Task: estimate the DFT (r2SCAN) result for ordered Ba$_{0.5}$Ca$_{0.5}$O$_{2}$ (space group No. 65).
Answer: lattice constant a 5.103 Å, lattice constant b 6.727 Å, lattice constant c 5.099 Å, density 4.580 g/cm³, mean distance to the nearest neighbour 1.865 Å and mean distance from Ca to its 10 nearest neighbours 2.648 Å